Calculated properties

Crystal, System, Functional, Strain energy per atom [meV per atom], Axial stress under uniaxial loading (tensile positive) [GPa]
hexagonal diamond elemental silicon, uniaxial strain ∥ [11-20]: +2.4%, PBEsol, 5.670, 3.677